compound, case, method, remark, "E_B(Ir 4f7/2) (E_F = 0, calibrated to one experimental line) [eV]", Ir 4f7/2 core-level shift with respect to the substrate line [eV]
Ir(111) surface with a 1/4 ML (2×2) oxygen overlayer in fcc hollow sites, "surface Ir atom (bonded to 9 Ir, and to Br of the adsorbate; 1.2 Å below the adsorbate-free surface's top heavy atom; one of 2 alike) beside reacted HBr (split into Br (on Ir) and H (on O)), coverage 0.98 per nm²", RPBE ΔSCF on r2SCAN+rVV10 geometries, other products may be lower, 60.33, -0.48